DFT results

formula  case  theory  shortest bond between an Ru atom of the adsorbate and an Ru atom of the surface [Å]  d$_{min}$(N–Ru), adsorbate N to surface Ru [Å]  d$_{min}$(C–Ru), adsorbate C to surface Ru [Å]  max. C-N bond length (adsorbate) [Å]  longest C–C bond in the adsorbed species [Å]  max. Ru-N bond length (adsorbate) [Å]
Ru(Me-amd)2(CO) adsorbed on Ru(10-11)  Me-amd: N,N'-dimethylacetamidinate  rev-vdW-DF2  2.59  2.02  1.98  1.49  1.52  2.16